First-principles data

| Compound | Space group | System | Functional | Remark | Result |
|---|---|---|---|---|---|
| diamond-cubic Ge | Fd-3m | Ce on Ge's site | DD-RSH-CAM | a further charge may be stable; this method missed its lab check | lowest stable charge -1 e |
| clean In0.5Ga0.5As(110) | - | N atom (bonded to 2 H and N) of intact adsorbed N2H4, coverage 0.69 per nm² | r²SCAN on r²SCAN+rVV10 geometries | the alloy is an ordered stand-in | Bader charge of N (ground state) -0.79 e; Bader charge of N (with the core hole, counting its charge) -0.89 e; adsorbate's gain of Bader electrons with the core hole (which overstates the charge transfer) 0.31 |
| amorphous In-Ga-Zn oxide (In:Ga:Zn = 1:1:2) | - | O atom (bonded to 3 In and 1 Ga at 1.92 to 2.20 Å), defect-free, quenched sample 7 | r²SCAN with semicore states | such values missed their lab check; a learned potential made the glass | quadrupole coupling C_Q of ¹⁷O -2.51 MHz |
| HfZrO4 | Pc | Ti on Hf's site next to Y on Zr's site, polar orthorhombic phase, Hf and Zr in alternate (001) planes, charge -1, atom: Ti with 7 O at 1.87 to 2.43 Å, part of the defect | HSE06 ΔSCF on r²SCAN geometries | such values missed their lab check, which had only other elements | core-level Ti 2p binding-energy shift (relative to Ti on Hf's site at charge 0) -0.28 eV |
| Si–N bond cleavage by aqueous HF2⁻ in the silicon nitride cluster model Si(NHSiH3)(OH)2-NHSiH3 | - | 3 further explicit waters, etchant at 1 mol/L, associative path | ωB97M-V/C-PCM//B3LYP-D4 | this method missed its lab check | Gibbs energy of the third transition state relative to the separated reactants (Si-N breaks, 25 °C) 13.8 kJ/mol |
| reaction 5 Ti(CH3)2Cp2(g) + 3/2 Si3H8(g) → Ti5Si3(s) + 10 CpH(g) + 5 C2H4(g) + 3 H2(g) + 3/2 SiH4(g) | - | - | ωB97M-V with measured sublimation enthalpies and rev-vdW-DF2's formation energy of the solid | this method missed its lab check | reaction enthalpy at 298 K 4.35 eV |
| N in-diffusion at Ir(211) (stepped surface) | - | the most weakly bound atom of an adsorbed layer of 5.5 N atoms/nm² (4 per cell), with the others left on the surface, from its most stable site up to 2.15 Å deep to that 2.15 to 4.3 Å deep | r²SCAN+rVV10 + harmonic transition-state theory on rescaled rev-vdW-DF2 geometries and vibrations | not checked against measurements | log10 of the rate constant in s⁻¹ (200 °C) -15.0; log10 of the rate constant in s⁻¹ (300 °C) -10.1; log10 of the rate constant in s⁻¹ (400 °C) -6.7 |
| CdS:In (wurtzite, P6₃mc) with In replacing 2.78% of the Cd atoms (5.5×10²⁰ cm⁻³) | - | periodic array of neutral dopants, at the undoped r2SCAN+rVV10 lattice, no spin-orbit coupling | DFT (r2SCAN) | the same calculation in HSE06 missed its lab check | calculated change in the band gap on doping (between the host-like band edges) -0.072 eV |
| N-on-O substitutional defect near the amorphous Al2O3/amorphous InGaZnO4 heterointerface | - | 2.7 Å into the amorphous InGaZnO4 from interface 2 | HISS | one site in one model; the glass itself may hold the carrier; the defect moves or rebonds away from this site; includes a wider rearrangement of the stack; an unsure charge correction; the same calculation in HSE06 missed its lab check | transition level above valence band of amorphous InGaZnO4 (+4/-1) 2.65 eV |
| gaseous 4-MeC6H4NH2 | - | name: 4-methylaniline | binary-encounter-Bethe (BEB) theory on G0W0 levels//ωB97X-D3(BJ) | not checked against measurements | total electron-impact ionization cross section at 8 eV 0.0553 Å²; total electron-impact ionization cross section at 10 eV 0.673 Å²; total electron-impact ionization cross section at 12 eV 1.57 Å²; total electron-impact ionization cross section at 15 eV 3.63 Å²; total electron-impact ionization cross section at 20 eV 7.87 Å²; total electron-impact ionization cross section at 30 eV 14.1 Å² |
| wurtzite AlN | P63mc | vanadium (V, which isn't a vacancy) on Al's site, charge -1, spin 3/2, about C1 symmetry, nucleus: Al with 4 N at 1.83 to 1.91 Å, 3.12 Å from the atom with the most spin | r²SCAN on HSE06 geometries | the isotropic part lacks core polarization | isotropic ²⁷Al hyperfine coupling a 9.07 MHz; axial ²⁷Al hyperfine coupling b (A∥ = a + 2b) 0.54 MHz |
| cubic indium oxide | - | N_i, charge +2, spin 1/2, about C1 symmetry, nucleus: In with 5 O at 2.11 to 2.16 Å, 3.28 Å from the atom with the most spin | PBEsol on HSE06 geometries | - | quadrupole coupling eQVzz/h of ¹¹⁵In 228 MHz; net spin on the atom (in its Voronoi cell) 0.009 electrons |
| β-Si3N4 (0001) surface with NH2 and NH densities of 6.0 and 6.0 nm⁻², respectively | - | reaction Hf-N-H* + TiCl4 → Hf-N-TiCl3* + HCl (next cycle's ligand exchange; following N-H* + HfCl4 → N-HfCl3* + HCl and then N-HfCl3* + NH3 → N-HfCl2(NH2)* + HCl and then N-HfCl2(NH2)* + NH3 → N-HfCl(NH2)2* + HCl and then N-HfCl(NH2)2* + NH3 → N-Hf(NH2)3* + HCl; the grafted Hf is bonded to one N and two NH2 of the surface), 1.50 nm² cell | RPBE//r²SCAN+rVV10 | not checked against measurements | adsorption energy before reaction (negative if bound) -0.63 eV; reaction energy (from the separated reactants to the separated products) 0.03 eV; reaction energy (from the separated reactants to the separated products, at the best site found) 0.15 eV; reaction energy (from the separated reactants to the adsorbed products, before desorption) -0.70 eV; desorption energy of the gaseous product 0.72 eV |
| near-interface hydrogen interstitial in a-HfO2/ML-WS2 | - | 5.6 Å into the amorphous HfO2 from interface 2, bonded to 1 O at charge +1, bonded to 3 Hf at charge -1 | r²SCAN+rVV10 | one site in one model; the H stays a proton, with its electrons on the stack's own atoms; its depth differs with its charge; the same calculation in HSE06 missed its lab check | effective correlation energy U (charge 0) -3.99 eV |
| Se_S–V_S complex with both defects in the same S plane of free-standing monolayer 2H-MoS2 | - | - | hybrid DFT (HSE06) | such sites, shapes and spins missed their lab check | net spin moment (charge +1) 1 μB; distance from the Se atom to its nearest neighbour, Mo (charge +1) 2.50 Å; Bader charge of the Se atom (charge +1) -0.46 e; net spin moment (charge 0) 0.0 μB; distance from the Se atom to its nearest neighbour, Mo (charge 0) 2.50 Å; Bader charge of the Se atom (charge 0) -0.47 e |
| monoclinic hafnium oxide | - | W_Hf–Si_Hf, net spin 1 μB at charge +3 and 0 μB at charge +2 | DD-r²SCAN | the same atoms are lower as another defect; from an extrapolated curve; such values missed their lab check | relaxation energy (charge +3, from the geometry of charge +2) 1.25 eV; Huang Rhys factor (charge +3, from the geometry of charge +2) 39 |
| C | Fd-3m | Ga on C's site, charge +1, spin 1, about C3v symmetry, nucleus: C with 4 C at 1.53 to 1.54 Å, 2.35 Å from the atom with the most spin, mean of 6 alike | DD-PBE0 on HSE06 geometries | probably depends on the cell's size | isotropic ¹³C hyperfine coupling a 5.94 MHz; axial ¹³C hyperfine coupling b (A∥ = a + 2b) 2.51 MHz; net spin on the atom (in its Voronoi cell) 0.035 electrons |
| (Sr, Ta) co-doped rutile TiO2 with 1 Sr and 2 Ta on Ti sites in 16 formula units | - | lowest arrangement found, stress-free, space group P1, the ideal rutile cell's axes a ≤ b | PBEsol on r²SCAN+rVV10 geometries | not checked against measurements; the rutile cell can't hold a distortion that may lower it | mean Born effective charge of Sr along a 2.74 e; mean Born effective charge of Sr along b 2.82 e; mean Born effective charge of Sr along c 3.01 e; mean Born effective charge of Ti along a 5.90 e; mean Born effective charge of Ti along b 5.89 e; mean Born effective charge of Ti along c 7.12 e |
| W(110), with half a layer of O in threefold hollows (2×1) | - | Cl atom (in ClMoO2; bonded to Mo) of reacted MoO2Cl2 (split into ClMoO2 (on W) and Cl (on W)), coverage 0.88 per nm² | RPBE ΔSCF on r²SCAN+rVV10 geometries | not checked against measurements; other products may be lower | core-level Cl 2p3/2 binding-energy shift (relative to Cl bonded to Mo in gaseous MoO2Cl2, after adding the adsorbate-free surface's work function) -3.10 eV |
| zinc blende ZnSe | - | Li_Zn–Li_Zn, charge 0, Cs symmetry, local vibrational mode: the 4th highest of 4, mainly a stretch of Se-Li | DFT (r2SCAN) | - | harmonic wavenumber 405 cm-1; harmonic wavenumber (⁶Li in place of ⁷Li at both of the defect's Li) 435 cm-1 |
| the transition state of the gas-phase protolysis IrCl3 + (CH3)3CNH2 → Ir((CH3)3CNH)Cl2 + HCl | - | singlet path | ωB97X-D3(BJ) | - | magnitude of the imaginary frequency 241 cm-1; total Hirshfeld charge on the first reactant's atoms -0.10 e |
| wurtzite gallium nitride | P63mc | F_i–Be_Ga, charge 0, C1 symmetry, local vibrational mode: the 3rd highest of 5, in a phonon gap | HSE06 at r²SCAN's lattice | its lab check passed, but had no case like this | harmonic wavenumber 475 cm-1 |
| protonolysis reaction B(CH3)(NH2)2(g) + NH3(g) → B(NH2)3(g) + CH4(g) | - | - | transition-state theory with Eckart tunneling on PBE0-D3(BJ)//ωB97X-D3(BJ) | the same calculation in ωB97M-V missed its lab check on rates | log10 of the rate constant in cm³ molecule⁻¹ s⁻¹ (100 °C, high-pressure limit) -39.3; log10 of the rate constant in cm³ molecule⁻¹ s⁻¹ (200 °C, high-pressure limit) -34.0; log10 of the rate constant in cm³ molecule⁻¹ s⁻¹ (300 °C, high-pressure limit) -30.3; log10 of the rate constant in cm³ molecule⁻¹ s⁻¹ (400 °C, high-pressure limit) -27.6 |
| gaseous Co(EtCp)2 | - | name: bis(ethylcyclopentadienyl)cobalt | G0W0@ωB97X-D3(BJ)//ωB97X-D3(BJ) | not checked against measurements | binding energy of occupied level 25 (counted from the highest, with levels of like energy grouped) 15.7 eV; binding energy of occupied level 26 (counted from the highest, with levels of like energy grouped) 16.6 eV; binding energy of occupied level 27 (counted from the highest, with levels of like energy grouped) 17.4 eV; binding energy of occupied level 28 (counted from the highest, with levels of like energy grouped) 17.8 eV; binding energy of occupied level 29 (counted from the highest, with levels of like energy grouped) 20.2 eV; binding energy of occupied level 30 (counted from the highest, with levels of like energy grouped) 22.2 eV |